First-principles data

Calculations on Pb3TaPO8 (R3m, rhombohedral) with vdW-DF-cx yield a mean electron effective mass of 0.64 electron masses. Calculations on Ga3ScO6 (Cm, monoclinic) (-1.2% (001) biaxial strain) with PBE yield a mean electron effective mass of 0.30 electron masses. With PBEsol, we obtain for CdZn5SeTe5 (P3m1) a mean electron effective mass of 0.09 electron masses. With PBE+D3, we obtain for LaAlO3 (Imma, orthorhombic) (-1% (001) biaxial strain) a mean electron effective mass of 0.66 electron masses. Calculations on AlB7N8 (Amm2, orthorhombic) with LDA yield a mean electron effective mass of 0.58 electron masses. With mBJ, we obtain for ordered Sn0.75Si0.25O2 (R-3, rhombohedral) (+2% axial strain in the [11-20] direction) a mean electron effective mass of 0.25 electron masses. Calculations on ordered Sn0.5Si0.5O2 (P2, monoclinic) (external pressure of 3 GPa) with r²SCAN yield a mean electron effective mass of 0.38 electron masses. Calculations on monoclinic Na2CO3 with PBEsol yield a mean electron effective mass of 0.62 electron masses.